Calculated properties

r2SCAN on HSE06 geometries predicts that the Ag$_{\mathrm{i}}$ defect in α-quartz silica (charge +2, spin 1/2, about C2 symmetry, nucleus: O with 2 Si at 1.63 to 1.66 Å and 1 Ag at 2.50 Å, 2.5 Å from the atom with the most spin, mean of 2 alike) has a ¹⁷O nuclear quadrupole coupling e²Qq/h of -4.73 MHz and an atomic spin population (Voronoi partitioning) of 0.029 electrons. transition-state theory on rev-vdW-DF2//r2SCAN+rVV10 predicts that the reaction N-H* + Hf(MeCp)2Me(OMe) → N-Hf(MeCp)2Me* + MeOH (Hf(MeCp)2Me(OMe) = methoxo(methyl)bis(methylcyclopentadienyl)hafnium) on amorphous Si3N4 with 4.3 NH2 and 4.3 NH per nm² (1.16 nm² cell, gas at 10 Pa) (remark: this method missed its lab check on sticking probabilities; its edge-sharing tetrahedra may be unusually reactive; one patch of a glass that a learned potential made; the slab has a lower form) has a log10 of the net turnover frequency in s⁻¹ at 150 °C, neglecting competing reactions of -6.2, a log10 of the net turnover frequency in s⁻¹ at 250 °C, neglecting competing reactions of -6.0, a log10 of the net turnover frequency in s⁻¹ at 350 °C, neglecting competing reactions of -5.9 and a log10 of the net turnover frequency in s⁻¹ at 450 °C, neglecting competing reactions of -5.7. r2SCAN+rVV10 predicts that the reaction O-H* + BuCHCH2 → O-(BuCHCH2·H)* (BuCHCH2 = 1-hexene) on amorphous HfO2 with 6.7 OH per nm² (1.19 nm² cell) (remark: not checked against measurements; includes a surface proton's move; one patch of a glass that a learned potential made) has an energy of the adsorbed products relative to the separated reactants, with surface annealing of -0.75 eV. r2SCAN-D4//ωB97X-D3(BJ) predicts that the gas-phase dissociative electron attachment e⁻ + Mo(CNMe) → Mo + CNMe⁻ (as loosely held pieces) (CNMe: methyl isocyanide) (remark: not checked against measurements; a ground state's spin is unsure) has a thermodynamic threshold energy at 0 K of 0.99 eV.